According to DFT-HSE06, diffusion of interstitial H in cubic yttrium oxide (Y₂O₃) (space group Ia-3, No. 206) (bixbyite, charge state +1) has a migration barrier for 3D diffusion of 0.94 eV.

According to r²SCAN+rVV10, orthorhombic C₃H₆MnN₄O₄(110) surface (space group Pca2₁, No. 29) (H termination above H₃O) has a surface energy of 0.39 J/m^2.